Simulation summary

- CuGa2AsSeS in C2221, no. 20: PBEsol Hill-averaged shear modulus GH 35.75 GPa, Young's modulus (Voigt–Reuss–Hill average) 92.41 GPa, maximum zone-centre vibrational frequency of the computational cell 332.1 cm⁻¹, mixing enthalpy with respect to I-4m2 CuGa2AsSe2 and I-4m2 CuGa2AsS2 -0.883 meV per atom, Poisson's ratio (Voigt–Reuss–Hill average) 0.292, isotropic aggregate VP 4.851 km/s
- MgBeSn2P4 in I-4, no. 82: rSCAN calculated band gap 1.44 eV
- Cu2CdSiSSe3 in Cm, +1.6% uniaxial strain along [100]: r2SCAN strain-induced change in total energy 1.290 meV per atom, σ_uniaxial (tensile > 0) 1.192 GPa
- Sr2AlBiO6 in I4/m, no. 87: SevenNet-0 (machine-learned potential) atomic volume 13.1 Å^3/atom
- ZrCdGa2 in P4/mmm, no. 123: MS-PBEl atomic volume 18.3 Å^3/atom
- B19 MoPt, +2.4% shear strain between [010] and [001]: HISS density of states within about 0.2 eV of the Fermi energy 0.331 states/eV per atom, average Fermi velocity 6.865 10⁵ m/s, strain-induced change in total energy 4.042 meV per atom, shear stress σs 3.646 GPa
- Cs3TaO2S2 in Imm2, at 0.5 GPa: PET-OMAD-S (machine-learned potential) atomic volume 32.0 Å^3/atom
- Pd3In in Pm-3m, no. 221: PET-OMAD-S (machine-learned potential) isotropic aggregate VP 4.306 km/s, vt (polycrystal) 1.926 km/s, Debye temperature from elastic constants 258.6 K